{"formula": "PdNb2Te6", "case": "sheet", "xc": "DFT-PBEsol", "average DOS within approximately ±0.2 eV of the Fermi level [states/eV per atom]": 0.305}